DFT results

| Crystal | Space group | Case | Method | Result |
|---|---|---|---|---|
| tungstenite (WS2) | P63/mmc | N(S), 2H structure, cell fixed at measured values, net charge 0, local symmetry C_3v | HSE06 | mean distance from N to 3 W neighbours (for the defect's N) 2.003 Å |
| 2H-WSe2 | - | N(Se), 2H structure, cell fixed at measured values, net charge 0, local symmetry C_3v | r²SCAN | mean distance from N to 3 W neighbours (for the defect's N) 2.005 Å; net spin moment 1 μB |